Computed values

molecular O2 trapped interstitially in an amorphous In/Ga/Zn oxide, In:Ga:Zn = 10:1:1 (mean over sites next to voids) was studied in HSE06 (remark: a learned potential made the glass; not checked against measurements, and a related check on crystals missed), where its effective correlation energy U_eff equals 0.14 eV.

a Ga dangling bond back-bonded to three N atoms near the interface of SiO2 on the polar faces of GaN (0.7 Å into the GaN from its (0001) gallium-face interface with SiO2 (interface 1)) was studied in TASK (remark: one site in one model; shallow levels aren't counted), where its equilibrium trap charge state with the Fermi level at Ev of GaN equals 1 e and its q(EF = E_CBM), GaN equals 0.00 e.

N on O's site in amorphous In-Ga-Zn oxide (In:Ga:Zn = 3:1:2) (at an O site originally bonded to Ga at 1.85 Å, Zn at 2.02 Å, Zn at 2.05 Å, In at 2.11 Å) was studied in r2SCAN (remark: a learned potential made the glass; not checked against measurements, and a related check on crystals missed; a single hole may be bound too weakly; one site in one model), where its (0/-) CTL below the CBM equals 0.37 eV and its (0/-) CTL above the VBM equals 0.70 eV.

Interstitial H (charge 0; as H on metal; nearest metals Zn at 1.7 Å, Ga at 2.0 Å, In at 2.9 Å, In at 3.0 Å and Ga at 3.2 Å) in amorphous In-Ga-Zn oxide (In:Ga:Zn = 2:1:2) was studied in HSE06 on r2SCAN geometries (remark: not checked against measurements; a learned potential made the glass; the structure isn't a minimum in HSE06; this form is never the stable one in HSE06), where its overall ESR hyperfine broadening from In, Ga and H nuclei (standard deviation σ) equals 17.7 mT, its second-moment width √M2 of the full In, Ga and H ESR hyperfine envelope omitting the nucleus with the largest share of M2 equals 8.5 mT and its effective fraction of the ~160-atom cell over which the spin is delocalised (participation ratio) equals 0.038.

The reaction [C11H19O2]* + HfCp(NMe2)3 → NMe2* + [C11H19O2]Hf(C5H5)(NMe2)2* (HfCp(NMe2)3 = (cyclopentadienyl)tris(dimethylamido)hafnium) at a full inhibitor layer of 2,2,6,6-tetramethyl-3,5-heptanedione (enol) (bound by Hthd + OH* → C11H19O2* + H2O; 1.4 per nm²), less one molecule per cell, on amorphous SiO2 surface bearing 4.1 OH groups per nm² (simulation cell cross-section 1.45 nm²) was studied in rev-vdW-DF2//r2SCAN+rVV10 (remark: not checked against measurements; an unconfirmed saddle; one patch of a glass that a learned potential made; the slab has a lower form), where its transition-state energy referenced to the reactants at infinite separation equals 2.05 eV and its barrier height measured from the adsorbed state equals 2.98 eV.

Within transition-state theory on r2SCAN+rVV10, one HCl molecule in Si4O5N2 (amorphous) (single-cell bottleneck in a ring containing 8 silicon, 4 nitrogen and 4 oxygen atoms, center-to-nearest-atom distance 1.86 Å in the pristine glass, closest approach 2.03 Å between H and O) (remark: not checked against measurements; a learned potential made the glass; for the intact gas, which may also react with the glass; uncertain by an order of magnitude or more; a real film may be far more permeable) is found to have a decadic logarithm of the gas permeability coefficient in mol·m⁻¹·s⁻¹·Pa⁻¹ for that cell at infinite dilution and 25 °C of -65.4, a decadic logarithm of the gas permeability coefficient in mol·m⁻¹·s⁻¹·Pa⁻¹ for that cell at infinite dilution and 200 °C of -47.1, a decadic logarithm of the gas permeability coefficient in mol·m⁻¹·s⁻¹·Pa⁻¹ for that cell at infinite dilution and 400 °C of -37.8 and a decadic logarithm of the gas permeability coefficient in mol·m⁻¹·s⁻¹·Pa⁻¹ for that cell at infinite dilution and 900 °C of -28.3.

Within r2SCAN+rVV10, a surface Ta atom (bonded to 5 N, and to O of the adsorbate; 0.3 Å below the adsorbate-free surface's top heavy atom; one of 2 alike) beside intact adsorbed MoO2Cl2 on clean c-TaN(100) with a distorted structure (θ = 0.65 nm⁻²) (remark: the thin slab distorts; the surface is metastable, as it has a lower form) is found to have a minimum bond distance r_min(Ta–N) of 2.22 Å, a max. Ta-N bond distance of 2.41 Å and a d(Ta–O_ads) of 1.90 Å.

an O vacancy at the 180° domain wall on (010) in polar orthorhombic (Pca2₁) HfO2 (locally Pbca wall with tetragonal-mode reversal but no polar-layer shift, moving with O going through the metal plane, one q = +1 defect per 53 Å² of wall, located at (0.25, 0.75, 0.25) in the non-polar parent cell, 3-fold O site) was studied in r2SCAN on r2SCAN+rVV10 geometries (remark: not checked against measurements), where its pristine-wall migration barrier for the same area of wall equals 0.856 eV.

Within ωB97M-V/SMD//B3LYP-D4, HF2⁻-mediated Zr–O bond scission in the ZrO2 model cluster ZrF3-OZr(OH)3 in water (1 M etchant, 3 more waters treated explicitly, bond from the metal to the incoming group forms first) (remark: this method missed its lab check; includes the metal's uptake of water; the metal may hold too few waters; forms with a further bridge, which can be much lower, were left out) is found to have a free-energy change from the separated reactants to the third intermediate at 25 °C (scissile bond intact, incoming non-water group coordinated to the metal) of -183.0 kJ/mol, a G_rel of the 4th TS (Zr–O bond-breaking step, 25 °C, separated reactants as reference) of -133.1 kJ/mol and a relative Gibbs energy of the post-reaction complex (25 °C, separated reactants as zero) of -167.9 kJ/mol.

the gas-phase reaction Al(N(CH3)2)2(iPr-amd) → Al(N(CH3)2)(iPr-amd) + N(CH3)2 (iPr-amd: N,N'-diisopropylacetamidinate) was studied in a collision-limit estimate on PBE0-D3(BJ) with Lindemann falloff (remark: not checked against measurements), where its upper-limit log10 k (k in s⁻¹) at 300 °C with 100 Pa of N2 as bath gas equals -13.9.

Within RPBE//rev-vdW-DF2, the reaction Mo(EtCp)* + H* → Mo* + EtCpH* on Mo(110) (EtCpH: 1-ethylcyclopentadiene) (remark: the saddle is only one stage's, and another may be higher; DFT didn't follow the whole path) is found to have a barrier height from the separately adsorbed reactants of 1.70 eV.

Within r2SCAN, an O atom (bonded to 2 In and 1 Ga; 2.64 Å from the defect) at an O vacancy holding one H (charge +1; as H on metal; the missing O was bonded to 2 Ga and 1 Zn; nearest metals Ga at 1.9 Å, Zn at 1.9 Å, Ga at 2.4 Å, Ga at 2.4 Å and Ga at 3.4 Å) in a-InGaZnO (In:Ga:Zn = 2:1:1) (remark: not checked against measurements; a learned potential made the glass; without the cell's charged background, about 0.2 eV higher per unit of positive charge; with the core hole its sign may differ) is found to have an initial-state O 1s core-level shift (CLS) from the mean O binding energy in the defect-free film of -0.22 eV and an initial-state ΔBE(O 1s) vs. the same atom without the defect of 0.41 eV.